LiS (space group Fm-3m) by WC (remark: doubtful: it includes the strain energy of another functional's geometry) => enthalpy of formation -0.57 eV atom⁻¹